Simulation summary

[ωB97M-V//ωB97X-D3(BJ)] gas-phase dissociation Ni(CO)3(py) → Ni(CO)2(py) + CO, py: pyridine (remark: not checked against measurements): bond dissociation energy at 0 K = 0.92 eV